ZrAl2O5 [Cmcm] was studied in r2SCAN, where its shear modulus μ equals 78 GPa and its Young's modulus of elasticity equals 203 GPa.
NiFeCr3SiC [F-43m] was studied in r2SCAN, where its shear modulus μ equals 116 GPa and its Young's modulus of elasticity equals 285 GPa.
Ni2O3 [R-3] was studied in r2SCAN+U, where its shear modulus μ equals 107 GPa and its Young's modulus of elasticity equals 275 GPa.
Cd2TeSe [R3m] was studied in r2SCAN+rVV10, where its shear modulus μ equals 14 GPa and its Young's modulus of elasticity equals 38 GPa.